{"formula": "IrRhCo2", "sg": "I-4m2", "case": "(100) surface, 3.6 Å film", "xc": "HSEsol", "magnetic moment [μB per atom]": 1.6}
{"formula": "UCoGe", "sg": "Pnma", "case": "(010) surface, 4.3 Å film", "xc": "r2SCAN meta-GGA", "magnetic moment [μB per atom]": 0.1}
{"formula": "RhCo (0 0 1)", "sg": "C2/m", "case": "slab thickness = 4.3 Å", "xc": "DFT (PBEsol)", "magnetic moment [μB per atom]": 1.4}
{"formula": "Fe3Ge", "sg": "Pm-3m", "xc": "LAK", "magnetic moment [μB per atom]": 2.0, "experiment": "saturation moment per atom = 1.65 μB (cubic L1_2 (ε1), 0 K)"}
{"formula": "MnBiSe2Br (0 1 0)", "sg": "Pnma", "case": "slab thickness = 8.0 Å", "xc": "HSEsol", "remark": "not the ground state", "magnetic moment [μB per atom]": 1.0}
{"formula": "Fe7GaAl4", "sg": "P-3m1", "case": "(10-10) surface, 7.0 Å film", "xc": "DFT (PBEsol)", "remark": "doubtful: the cells may differ in a second way, such as a distortion that only some of them made, so their differences needn't come from the stated change", "magnetic moment [μB per atom]": 1.2}
{"formula": "Fe5Rh", "case": "(100) film, about 13 Å thick, with Cu for the outermost Fe", "xc": "HSE06 hybrid DFT", "magnetic moment [μB per atom]": 2.0}
{"formula": "TiVN", "sg": "P3m1", "case": "(11-20) surface, 7.2 Å film", "xc": "HSE06 hybrid DFT", "magnetic moment [μB per atom]": 0.2}
{"formula": "MnAg8Cu2", "sg": "C2/m", "xc": "HISS", "magnetic moment [μB per atom]": 0.4}
{"formula": "CrIr3 (3 1 1)", "sg": "Pm-3m", "case": "slab thickness = 6.8 Å", "xc": "r2SCAN+rVV10", "magnetic moment [μB per atom]": 0.6}
{"formula": "FeF2 (ferrous fluoride)", "sg": "C2/m", "case": "(1 1 0) face, slab thickness = 9.2 Å", "xc": "r2SCAN meta-GGA", "remark": "not the ground state", "magnetic moment [μB per atom]": 1.3}
{"formula": "Fe2Co3Pt4", "sg": "C2/m", "xc": "DFT-LDA", "magnetic moment [μB per atom]": 1.3}
{"formula": "RuCo6 (10-11)", "sg": "R-3", "case": "slab thickness = 4.1 Å", "xc": "GAM", "magnetic moment [μB per atom]": 1.9}
{"formula": "CrCo5 (0 1 0)", "sg": "Cm", "case": "slab thickness = 6.2 Å", "xc": "vdW-DF2", "remark": "doubtful: the cells may be in different spin or electronic states, so their differences needn't come from the stated change", "magnetic moment [μB per atom]": 1.1}
{"formula": "GdScSb", "sg": "P4/nmm", "xc": "PBEsol+SOC", "magnetic moment [μB per atom]": 2.3}
{"formula": "Fe3N2 (0 0 1)", "sg": "Pnma", "case": "slab thickness = 22.0 Å", "xc": "r2SCAN meta-GGA", "magnetic moment [μB per atom]": 1.7}
{"formula": "FeNi5B4", "sg": "C2/m", "xc": "DFT (PBEsol)", "magnetic moment [μB per atom]": 0.2}
{"formula": "TiAu3Zn2 (1 1 0)", "sg": "P4/mmm", "case": "slab thickness = 4.3 Å", "xc": "WC", "magnetic moment [μB per atom]": 0.2}
{"formula": "Co6AgIrAl8", "sg": "Pm-3m", "xc": "DFT (PBEsol)", "remark": "doubtful", "magnetic moment [μB per atom]": 0.1}
{"formula": "SmTlSe2", "sg": "R-3m", "case": "(11-20) surface, 4.2 Å film", "xc": "PBEsol+SOC", "magnetic moment [μB per atom]": 1.2}
{"formula": "CrPt3", "sg": "P63/mmc", "xc": "r2SCAN meta-GGA", "magnetic moment [μB per atom]": 0.7, "experiment": "CrPt3 (Cu3Au type, Pm-3m): saturation moment per atom = 0.545 μB (0 K, ordered state)"}
{"formula": "Fe2Co4CGe2", "case": "(101)-oriented film, ~12 Å thick ({111} of the parent cubic lattice), outermost Co replaced by Rh", "xc": "r2SCAN meta-GGA", "magnetic moment [μB per atom]": 0.8}
{"formula": "V2Te3", "sg": "R-3", "xc": "BEEF-vdW", "remark": "not the ground state", "magnetic moment [μB per atom]": 0.8}
{"formula": "Sr2AgPdNi7Au", "sg": "P-6m2", "xc": "BEEF-vdW", "magnetic moment [μB per atom]": 0.2}